MoNi4Pt3 in I4/mmm by r2SCAN => volume per atom 12.9 Å3/atom
F1 K3 O4 Se1 in I4/mcm by r2SCAN => volume per atom 16.8 Å3/atom
Br8 In1 Mn1 Pb2 in P2/m by r2SCAN+U+rVV10 => volume per atom 32.3 Å3/atom
Pd2 Rh1 Zr1 in P4/mmm by r2SCAN => volume per atom 15.7 Å3/atom
Cr2 Cu1 Pd9 in P4/mmm by r2SCAN => volume per atom 14.6 Å3/atom
Os3 Sn7 in Im$\bar{3}$m by r2SCAN => volume per atom 21.0 Å3/atom
Cs4AsBr in C2/c by r2SCAN+rVV10 => volume per atom 50.1 Å3/atom
Hf3AuGa3 in C2/m by r2SCAN => volume per atom 18.3 Å3/atom
Ag2 Ca6 N1 S1 in P2$_1$/c by r2SCAN+rVV10 => volume per atom 25.7 Å3/atom
C$_{30}$H$_{22}$N$_2$ in P$\bar{1}$ by r2SCAN+rVV10 => volume per atom 9.2 Å3/atom
Nb1 Te4 V1 in P2/m by r2SCAN+rVV10 => volume per atom 27.3 Å3/atom
SrCa4Mg5 in P4/mmm by r2SCAN => volume per atom 32.4 Å3/atom